{"compound": "RuPoBr6", "space_group": "P2/c", "method": "r²SCAN+rVV10", "density [g/cm³]": 5.29, "energy above competing phases [meV/atom]": 105, "cohesive energy [eV/atom]": 2.61, "states at Fermi level [per eV per atom]": 0.47}